{"formula": "amorphous SiO2 with 4.1 OH per nm²", "case": "C atom (in CH3; bonded to 3 H, and to Si of the surface) of reacted AlMe2(OiPr) (split into C4H10AlO (on O) and CH3 (on Si)), coverage 0.69 per nm²", "xc": "r2SCAN ΔSCF on r2SCAN+rVV10 geometries", "remark": "not checked against measurements; one small patch, and a learned potential made the glass; the surface is metastable, as it has a lower form; other products may be lower", "C 1s core-electron binding energy shift (ΔCEBE) relative to C attached to 3 H and Al in an isolated (CH3)2AlOCH(CH3)2 molecule [eV]": 0.63, "initial-state part of the C 1s shift (relative to C bonded to 3 H and Al in gaseous AlMe2(OiPr)) [eV]": 1.70, "final-state (screening) part of the C 1s shift (relative to C bonded to 3 H and Al in gaseous AlMe2(OiPr)) [eV]": -1.07}